Within RPBE on r2SCAN+rVV10 geometries, isolated Rh atom on substrate-free 1H-MoS2 single layer with a same-side S vacancy pair on nearest-neighbour sites of the upper face (remark: the same calculation in r2SCAN+rVV10 missed its lab check) is found to have a depth of the deepest binding site below the free-atom energy (positive if bound) of 4.13 eV, an ETS (through-sheet penetration, free atom = 0) of -0.94 eV, a lowest-energy-site energy with respect to an adatom on the pristine monolayer of -1.78 eV and an energy relative to an adatom on the pristine sheet at the transition state for passing through of 1.41 eV. Within rev-vdW-DF2 on r2SCAN+rVV10 geometries, one Li atom on free-standing monolayer 1H-MoS2 with two neighbouring S vacancies in the upper face (remark: the same calculation in r2SCAN+rVV10 missed its lab check) is found to have a depth of the deepest binding site below the free-atom energy (positive if bound) of 2.62 eV, an ETS (through-sheet penetration, free atom = 0) of 1.95 eV, a lowest-energy-site energy with respect to an adatom on the pristine monolayer of -0.89 eV and an energy relative to an adatom on the pristine sheet at the transition state for passing through of 3.67 eV. Mn single atom on pristine InSe monolayer, free-standing was studied in HSE06+rVV10 on r2SCAN+rVV10 geometries (remark: the same calculation in r2SCAN+rVV10 missed its lab check), where its depth of the deepest binding site below the free-atom energy (positive if bound) equals 0.67 eV. Within RPBE on rescaled r2SCAN geometries, a pair of substitutional titanium (replacing iridium) and interstitial carbon atoms in Ir (space group Fm-3m) (108-site cell, d_pair = 3.39 Å, 3 host neighbors in common, CN(C–Ir) = 6) (remark: not checked against measurements; the interaction reaches far, so further shells and periodic images may matter) is found to have a pair binding energy (positive when binding is favorable) of 0.144 eV.